crystal; symmetry; method; remark; ω_max(Γ) [cm-1]
SnV2O6; C2/m, #12; r2SCAN+U; without LO-TO splitting; 735